Calculations on TaFeAgO6 (space group P312) with PBEsol yield a density of states within about 0.2 eV of the Fermi level of 0.379 states/eV per atom, a spin polarisation near the Fermi level of 26.66 % and a largest spin moment on one atom of 2.086 μB.
With r2SCAN-L, we obtain for UZn2Ge2 (space group I4/mmm) a density of states within about 0.2 eV of the Fermi level of 0.493 states/eV per atom, a spin polarisation near the Fermi level of 33.26 % and a largest spin moment on one atom of 2.348 μB.
With r2SCAN+rVV10, we obtain for HfMoS2Te2 (space group P3m1) (remark: doubtful: the average over energy may be far from the value at the Fermi level itself, and can even change the other way) a density of states within about 0.2 eV of the Fermi level of 0.359 states/eV per atom.
With vdW-DF-cx, we obtain for MgZr4InC2 (space group P-6m2) a density of states within about 0.2 eV of the Fermi level of 0.615 states/eV per atom.
With PBEsol+D3, we obtain for BaSr4La4 (space group I4/mmm) a density of states within about 0.2 eV of the Fermi level of 1.658 states/eV per atom.
Calculations on LaCu2Ga2 (space group P4/nmm) (in the SrCu2Ga2 lattice) with r2SCAN yield a density of states within about 0.2 eV of the Fermi level of 0.571 states/eV per atom.
Calculations on UCuSb (space group P6_3/mmc) with PBEsol (remark: doubtful: this method may have relaxed the cell to another structure than the given one) yield a density of states within about 0.2 eV of the Fermi level of 1.347 states/eV per atom.
With r2SCAN, we obtain for NbGe2O6 (space group P-31m) a density of states within about 0.2 eV of the Fermi level of 0.378 states/eV per atom.
With TM, we obtain for MgAuSb (space group F-43m) a density of states within about 0.2 eV of the Fermi level of 0.173 states/eV per atom and a mean Fermi velocity of 6.587 10⁵ m/s.
With rVV10, we obtain for TiPt2S2Se4 (space group P3m1) a density of states within about 0.2 eV of the Fermi level of 0.315 states/eV per atom.
Calculations on Pb3Ni2O5 (space group Cmmm) with PBEsol yield a density of states within about 0.2 eV of the Fermi level of 0.565 states/eV per atom, a spin polarisation near the Fermi level of -27.52 % and a largest spin moment on one atom of 0.214 μB.
With MS2, we obtain for Au2In2Bi (space group P-3m1) (remark: doubtful: the k-mesh, or the interpolation on it, may be too coarse) a density of states within about 0.2 eV of the Fermi level of 0.408 states/eV per atom.
Calculations on GeSb3 (space group R-3m) with r2SCAN yield a density of states within about 0.2 eV of the Fermi level of 0.374 states/eV per atom.
With N12, we obtain for SrPdCu4 (space group P-6m2) (-1.5% biaxial strain in the (0001) plane) (remark: doubtful: the k-mesh, or the interpolation on it, may be too coarse) a density of states within about 0.2 eV of the Fermi level of 0.283 states/eV per atom.
With vdW-DF-cx, we obtain for TiMoN2 (space group P6_3/mmc) ([1-100], [0001] shear strain component = +1.5%) a density of states within about 0.2 eV of the Fermi level of 0.433 states/eV per atom.
With HSE06, we obtain for Nb3Ag2 (space group P63/mmc) a density of states within about 0.2 eV of the Fermi level of 0.549 states/eV per atom.